DFT results

B2 LuMg in Pm-3m
functional: PET-MAD-S 1.6 (machine-learned potential)
Voigt–Reuss–Hill shear modulus: 29.56 GPa
Young's modulus E in the Hill approximation: 72.68 GPa
elastic stiffness c11: 66.66 GPa
elastic stiffness c12: 33.81 GPa
elastic stiffness c44: 43.79 GPa
Poisson's ratio (Voigt–Reuss–Hill average): 0.229